Simulation summary

## single B-for-Mo substitution 1.2 Å deep in the Si-terminated (10-11) slab of hexagonal MoSi2, structural relaxation displaces boron from the site
rev-vdW-DF2 results
remark: this method missed its lab check on pure metals; a host atom moved far off its site; metastable, as the impurity lies lower away from the site
substitution energy of B for Mo (B referenced to gas-phase BH3 minus 3/2 H2, Mo to solid Mo): 1.73 eV

## Ca/Sn co-substituted wurtzite GaN with cation-site fractions of 12.5% Ca and 12.5% Sn, zero external stress, random alloy modelled by one Ga36Ca6Sn6N48 SQS
r²SCAN+rVV10 results
average Born effective charge of Ga perpendicular to the c axis: 2.69 e
average cc component of the Born effective charge tensor of Ga: 2.78 e
average Born effective charge of Sn perpendicular to the c axis: 3.25 e
average cc component of the Born effective charge tensor of Sn: 3.41 e
average Born effective charge of Ca perpendicular to the c axis: 2.13 e
average cc component of the Born effective charge tensor of Ca: 2.22 e